- a-InGaZnO4 (cooling rate 270 K/ps), Zn atom (neighbours O at 1.92, 1.94 and 2.03 Å; H at 1.59 Å; nearest metal Zn at 2.82 Å; 1.59 Å from the defect) at interstitial H (charge -1; as H on metal; nearest metals Zn at 1.6 Å, In at 1.8 Å, Zn at 3.0 Å, Ga at 3.2 Å and In at 3.3 Å): r²SCAN (remark: not checked against measurements; a learned potential made the glass; usually not the lowest form at this charge; includes a lasting rearrangement of the glass; without the cell's charged background, about 0.2 eV higher per unit of positive charge; with the core hole its sign may differ) Zn 1s BE shift (initial state only) vs. mean Zn BE of the defect-free film -0.25 eV, initial-state contribution to the Zn 1s binding energy shift, referenced to the same atom with no defect present 0.34 eV
- amorphous In-Ga-Zn oxide (In:Ga:Zn = 2:1:2), Zn atom (bonded to 5 O; 3.92 Å from the defect) at an O vacancy holding two H (charge +2; as one H on metal and a hydroxyl; the missing O was bonded to 2 In and 2 Zn; nearest metals In at 2.2 Å, In at 2.6 Å, Zn at 2.7 Å, Zn at 3.0 Å and In at 3.8 Å): r²SCAN (remark: not checked against measurements; a learned potential made the glass; the structure isn't a minimum in HSE06; without the cell's charged background, about 0.2 eV higher per unit of positive charge; with the core hole its sign may differ) Zn 1s BE shift (initial state only) vs. mean Zn BE of the defect-free film 0.19 eV, initial-state contribution to the Zn 1s binding energy shift, referenced to the same atom with no defect present -0.06 eV